Within HSE06+D3, AsPO4 (Pnma, No. 62) is found to have a net magnetic moment μ of 0.0 μB per atom. CuTaS3 (Pnma, No. 62) was studied in r²SCAN+rVV10, where its ρ equals 5.82 g/cc, its formation energy with respect to competing phases equals -46 meV atom⁻¹ and its cohesive energy Ec equals 5.26 eV atom⁻¹. Within r²SCAN+U+rVV10, Ra2Ag2O5 (Pna21, No. 33) is found to have a formation energy per atom of -1.4 eV atom⁻¹. Within the Wannier-Mott model (on r²SCAN's masses and permittivity), Ag3PTe4 (Pmn21, No. 31) (remark: by the Wannier-Mott model) is found to have a calculated binding energy of the exciton associated with the optical gap of 0.00 eV.